Compound  Space group  Case  Theory  Remark  Result
orthorhombic O3Sn2Zn  Pmmn, no. 59  nanosheet, layer number N = 1  r²SCAN+D3(BJ)  -  formation energy -1.25 eV/atom
rhombohedral GeHfO3  R3m, no. 160  Ag_Ge center, 1/7 substitution  MS-B86bl  -  net spin moment of the cell 1 μB; largest spin moment on one atom 0.094 μB
triclinic Ir7Rh3  P-1, no. 2  Fe_Rh center (next to 12 Ir), 1/9 substitution  r²SCAN  -  density of states within about 0.4 eV of the Fermi level 1.024 states/eV per atom; spin polarisation near the Fermi level 2.76 %; net spin moment of the cell 3.007 μB; largest spin moment on one atom 3.208 μB
orthorhombic PtV11  Immm, no. 71  -  PET-OMAD-S (machine-learned potential)  -  volume 13.0 Å³/atom
trigonal Ag2Cr2Se6Ti (10-10)  P-31m, no. 162  thickness t = 10.8 Å  PBEsol  -  density of states within about 0.2 eV of the Fermi level 0.164 states/eV per atom; largest spin moment on one atom 2.844 μB
tetragonal MoNiPdPt  P4mm, no. 99  -  PET-OMat-S (machine-learned potential)  -  formation energy -0.15 eV/atom
monoclinic Al4AsCdP2SbSe  Pm, no. 6  -  HSE06  -  theoretical band gap 1.40 eV
trigonal CaSi2SrZn2  P-3m1, no. 164  -  HSE06  doubtful: it includes the strain energy of another functional's geometry  formation energy -0.46 eV/atom
Hf2TlC  P63/mmc  N substituting for C, 1 in 8  vdW-DF-C09  -  density of states within about 0.4 eV of the Fermi level 0.268 states/eV per atom
monoclinic Ba2Pt3  C2/c, no. 15  neutral V_Pt center (site 1 of 2), 30-atom cell, Ba-rich growth conditions  BEEF-vdW  doubtful: it includes the strain energy of another functional's geometry  formation energy 0.17 eV
NiAs-type SeTi  -  Y_Ti center, 1/18 substitution  HSE06  -  density of states within about 0.4 eV of the Fermi level 0.411 states/eV per atom
ScV4Al8  I4/mmm  Zn substituting for Al (10-fold site), 1 in 16  TM  -  density of states within about 0.4 eV of the Fermi level 0.721 states/eV per atom